| Formula | Symmetry | Case | Functional | Remark | ⁹¹Zr quadrupole coupling constant CQ [MHz] | Nuclear quadrupole coupling asymmetry η |
|---|---|---|---|---|---|---|
| monoclinic ZrO2 | P21/c | Cl on O's site next to Ta on Zr's site, charge -1, spin 1/2, on the O site with 3 Zr at a mean 2.09 Å, about C1 symmetry, nucleus: Zr with 7 O at 2.07 to 2.30 Å, 3.39 Å from the atom with the most spin | HSE06 | not checked against measurements; this charge is never the stable one | -23.6 | 0.80 |
| ordered Hf0.5Zr0.5O2 | Pc, monoclinic | Sc_{Hf}–W_{Hf} center, polar orthorhombic phase, Hf and Zr in alternate (001) planes, charge 0, spin 1/2, about C1 symmetry, nucleus: Zr with 7 O at 2.03 to 2.25 Å, 3.47 Å from the atom with the most spin | HSE06 | not checked against measurements | 21.6 | 0.82 |